Computed values

monoclinic nickel copper germanide NiCu₁₁Ge₄(0 0 1) surface in P2₁/m by r2SCAN (remark: on the NiCuGe2 side of (001), next to Cu and Ni) -> r²SCAN co-adsorption energy of adjacent H₂ fragments -0.85 eV
orthorhombic Hf₂O₃Te in Pca2₁ by r²SCAN+rVV10 -> magnetization M 0.00 Bohr magnetons per atom
trigonal scandium cobalt germanide Sc₄Co₇Ge in P-3m1 by r2SCAN -> formation energy per atom -0.36 eV/atom
Na2ScSbSe4 in R-3m, (01-18) surface by r²SCAN+rVV10 -> specific surface energy 0.44 J/m2